Simulation summary

## a-In-Zn-O (cation ratio In:Zn = 1:2), O atom (bonded to 4 Zn; 3.13 Å from the defect) at an O vacancy (charge 0; the missing O was bonded to 1 In and 3 Zn; nearest metals Zn at 1.6 Å, In at 1.6 Å, Zn at 2.2 Å, Zn at 2.8 Å and In at 3.3 Å)
LAK on r2SCAN geometries results
remark: such values missed their lab check; a learned potential made the glass; it may ionize in a larger cell
NQCC C_Q for ¹⁷O: -2.41 MHz

## non-crystalline HfO$_{2}$ carrying 6.7 OH per nm² of surface, O atom (bonded to C and Ti, and to Hf of the surface; one of 3 alike) of intact adsorbed Ti(OMe)4, coverage = 0.84/nm2
r2SCAN ΔSCF on r2SCAN+rVV10 geometries results
remark: its lab check passed, but had no case like this; one small patch, and a learned potential made the glass; a bond of the surface opens
binding energy E$_{b}$ of the oxygen 1s level with respect to the vacuum level of the surface without adsorbates (calibrated to one measured line): 536.02 eV
O 1s CLS relative to the substrate component: 1.67 eV
initial-state O 1s chemical shift referenced to the substrate signal: 1.10 eV
O 1s XPS shift due to final-state effects, measured from the substrate's own peak: 0.57 eV

## 4H-SiC in P6$_{3}$mc, ($\mathrm{N_{C}}$–$\mathrm{Si_{C}}$) defect complex, 4H polytype, charge 0, spin 1/2, on the hexagonal site of C and the quasi-cubic site of C, about Cs symmetry, nucleus: C with 4 Si at 1.85 to 1.89 Å, 1.87 Å from the atom with the most spin, mean of 2 alike
DD-PBE0 on HSE06 geometries results
remark: this charge is never the stable one
isotropic HFCC for ¹³C: 23.2 MHz
b(¹³C) (where A∥ = a + 2b): 2.26 MHz
atomic spin population (Voronoi partitioning): 0.032 electrons

## amorphous oxide with a metal composition of In:Ga:Zn = 5:1:6, O atom (neighbours Zn at 1.95 Å (which has 4 O), Zn at 1.98 Å (4 O), In at 2.13 Å (5 O), Zn at 2.21 Å (4 O); 2.35 Å from the defect) at an O vacancy (charge +2; the missing O was bonded to 2 In and 2 Zn; nearest metals In at 2.2 Å, Zn at 2.5 Å, Zn at 2.5 Å, Zn at 2.9 Å and Zn at 3.2 Å)
HSE06 ΔSCF on r2SCAN geometries results
remark: not checked against measurements; a learned potential made the glass; includes a lasting rearrangement of the glass; without the cell's charged background, about 0.2 eV higher per unit of positive charge
ΔBE(O 1s) relative to the O mean in the defect-free film: 0.94 eV